Computed values

Calculations on the reaction O-H* + SiMe2(NMe2)2 → O-SiMe2(NMe2)* + HNMe2 (first ligand exchange) on amorphous SiO2 with 4.1 OH per nm² (1.45 nm² cell) with r²SCAN+rVV10 (remark: this method missed its lab check on barriers; a higher saddle may lie on the way; one patch of a glass that a learned potential made; other bonds change too; the saddle covers only a later part of the step; the saddle covers only part of the step) yield a reverse barrier height with respect to the products in their adsorbed state of 1.07 eV. Calculations on the reaction C(CH3)3* → H* + CH2C(CH3)2(g) (β-hydride elimination; the group's β H atom goes to a surface Ga atom that is two bonds from its site) at the two atoms of one dimer (Ga-C(CH3)3 and bare As) on otherwise bare GaAs(001)-c(4×4)α surface (site: central dimer of a block, cell area: 1.28 nm²) with HSE06-D3(BJ)//r²SCAN+rVV10 (remark: not checked against measurements) yield a reverse barrier height with respect to the products in their adsorbed state of 1.27 eV. Calculations on a Si dangling bond (backed by three C) near the interface of nitrided SiO2 on the polar faces of 4H-SiC (0.7 Å into the 4H-SiC from interface 1, the Si face, (0001), of 4H-SiC against nitrided SiO2, total charge 0, reaction: Si• + H2S → Si-SH + H) with hybrid DFT (HSE06) (remark: one path at one site in one model; the bonds that change differ from those named; the end is hardly a minimum; not checked against measurements) yield an energy of the transition state relative to the final state of 0.02 eV and an energy difference between final and initial states, E_f − Ei of 0.22 eV. With HISS, we obtain for V_O near the Si₄O₅N₂/Si(001) interface (1.3 Å into the Si from interface 2, total charge +1, reaction: Si-H-Si → Si-Si + H on a nearby anion) (remark: one path at one site in one model; the products have a lower arrangement; not checked against measurements) an energy of the transition state relative to the final state of 0.92 eV and an energy difference between final and initial states, E_f − Ei of 0.64 eV. With HSE06-D3(BJ)//r²SCAN+rVV10, we obtain for the etch step (*Si)SiF3 + H2O(g) → *SiH + SiF3(OH)(g) (H2O breaking the last Si-Si back bond; once the site has reacted with 2 F2) on F-covered Si(110) with one adatom bound to each topmost Si (simulation cell of 1.25 nm²) (remark: r2SCAN+rVV10 missed its lab check on barriers; may include the relief of strain in an etched pit) an energy barrier for the back reaction from the adsorbed product complex of 3.19 eV. With r²SCAN+rVV10, we obtain for a Si dangling bond back-bonded to three O atoms near the SiO₂/Si(110) interface (4.3 Å into the amorphous SiO2 from interface 2, total charge 0, reaction: Si-H + HF → Si-F + H2) (remark: one path at one site in one model; not checked against measurements) an energy of the transition state relative to the final state of 2.57 eV. With DFT (r2SCAN), we obtain for a Si dangling bond (backed by three Si) near the interface of HfO2 on Si(001) (0.6 Å into the Si from interface 1, the upper (001) face of Si against HfO2, total charge +1, reaction: Si-H → bare Si + H in a nearby bond) (remark: one path at one site in one model; the same calculation in HSE06 missed its lab check) an energy of the transition state relative to the final state of 0.93 eV. Calculations on a Si dangling orbital (•Si≡Ge2O) in the near-interface region of HfO₂/SiO₂ on (001)-oriented Si₀.₇₅Ge₀.₂₅ strained to the Si lattice (0.4 Å into the Si0.75Ge0.25 from interface 4, the lower (001) face of Si0.75Ge0.25 against SiO2, total charge 0, reaction: Si• + HF → Si-F + H) with r²SCAN+rVV10 (remark: one path at one site in one model; the released atom ends up bonded, not free; an end point may not be fully relaxed; more than one step, with one saddle converged; not checked against measurements) yield an energy of the transition state relative to the final state of 2.66 eV.